A (111) slab of niobium-three-tin (Nb₃Sn) [Pm3̄m, no. 221] (7.2-Å-thick slab) was studied in PET-OMat-S (machine-learned potential), where its surface energy γ equals 1.57 J/m2.
A (110) slab of B1 sodium hydride (6.8-Å-thick slab) was studied in revPBE+D3 (remark: doubtful: it includes the strain energy of another functional's geometry), where its surface energy γ equals 0.74 J/m2.
Within PET-MAD-S 1.6+D3(BJ) (machine-learned potential), the (11-20) surface of GaAl4Sb5 [R3m] (6.6 Å film) is found to have a surface energy γ of 0.78 J/m2.
Within PET-MAD-S 1.6 (machine-learned potential), a (112̄0) slab of Cu₆Zn [R3̄m, no. 166] (3.8-Å-thick slab) is found to have a surface energy γ of 1.78 J/m2.
A (112̄0) slab of ilmenite-type zinc metagermanate (5.0-Å-thick slab) was studied in GGA-PBE, where its surface energy γ equals 0.94 J/m2.
A (112̄0) slab of NaBiSeTe [R3m, no. 160] (6.5-Å-thick slab) was studied in LAK (remark: doubtful: it includes the strain energy of another functional's geometry), where its surface energy γ equals 0.47 J/m2.
Within SevenNet-0 (machine-learned potential), a (101̄0) slab of LiC₆ [P6/mmm, no. 191] (7.5-Å-thick slab) is found to have a surface energy γ of 3.25 J/m2.
Within GGA-PBEsol, a (110) slab of ordered Zr₀.₅Ti₀.₅N [P4/mmm, no. 123] (4.4-Å-thick slab) is found to have a surface energy γ of 1.53 J/m2.